Simulation summary

Task: estimate the r2SCAN-L result for η-AuSn4 (Ccce, #68).
Answer: density of states within about 0.2 eV of the Fermi energy 0.436 states/eV per atom